Computed values

We ran RPBE on tetra-auricupride (CuAu) (remark: not checked against measurements; the lattice has imaginary phonons at 295 K in one or more functionals) and found that its squared Drude plasma energy (along a) is 70.2 eV² and its squared Drude plasma energy (along c) is 64.5 eV².

We ran r2SCAN+SOC on CaCu5-type LaCu5 in P6/mmm (remark: not checked against measurements) and found that its squared Drude plasma energy (along a) is 16.3 eV² and its squared Drude plasma energy (along c) is 43.0 eV².

We ran DFT (PBEsol) on W2CoB2 in Immm (remark: not checked against measurements) and found that its squared Drude plasma energy (along a) is 18.5 eV², its squared Drude plasma energy (along b) is 25.1 eV² and its squared Drude plasma energy (along c) is 14.1 eV².

When hcp Ca is calculated with DFT (PBEsol) (remark: not checked against measurements), the squared Drude plasma energy (along a) is 8.21 eV² and the squared Drude plasma energy (along c) is 14.4 eV².

We ran DFT (r2SCAN) on YAu2 in I4/mmm (remark: not checked against measurements) and found that its squared Drude plasma energy (along a) is 23.0 eV² and its squared Drude plasma energy (along c) is 26.1 eV².

We ran DFT (r2SCAN) on Ca2MgPd2 in Immm (remark: not checked against measurements) and found that its squared Drude plasma energy (along a) is 30.1 eV², its squared Drude plasma energy (along b) is 27.6 eV² and its squared Drude plasma energy (along c) is 21.2 eV².

We ran DFT (r2SCAN) on Nb2SnC MAX phase in P6_3/mmc (remark: not checked against measurements) and found that its squared Drude plasma energy (along a) is 36.7 eV² and its squared Drude plasma energy (along c) is 17.8 eV².

We ran RPBE on Ta3B2 in P4/mbm (remark: not checked against measurements) and found that its squared Drude plasma energy (along a) is 17.3 eV² and its squared Drude plasma energy (along c) is 28.4 eV².

We ran RPBE on ZrSi2-type LuGe2 (remark: not checked against measurements) and found that its squared Drude plasma energy (along a) is 31.9 eV², its squared Drude plasma energy (along b) is 17.7 eV² and its squared Drude plasma energy (along c) is 45.2 eV².

When fluorite-type PtGa2 is calculated with DFT (PBEsol) (remark: not checked against measurements), the squared Drude plasma energy is 68.2 eV².